{"formula": "Ni3CoHf2Si4", "sg": "Cm", "xc": "DFT (PBEsol)", "average distance between Ni and its 4 nearest neighbours [angstrom]": 2.238}
{"formula": "NiCoHf3Si3", "sg": "Cmc21", "xc": "DFT (r2SCAN)", "average distance between Ni and its 4 nearest neighbours [angstrom]": 2.317}